Computed values

* monoclinic Eu2Zn2P3 (europium zinc phosphide) (space group C2/m), (001) face: r2SCAN+rVV10 workfunction 2.76 eV
* hexagonal intermetallic SrYIn (space group P63/mmc), (10-12) face: DFT (r2SCAN) workfunction 2.88 eV